Calculated properties

crystal  system  method  remark  reverse barrier [eV]
α-quartz SiO2(0001) with 9.7 geminal silanols per nm²  etch step (*O)2SiF2 + HF(g) → (*O)SiF3 + *OH (HF breaking the Si-O back bond, with a neighbouring group of the surface as the proton's relay), 1.44 nm² cell  r2SCAN+rVV10  this method missed its lab check on barriers; a higher saddle may lie on the way; the saddle covers only a later part of the step; the saddle covers only part of the step  0.53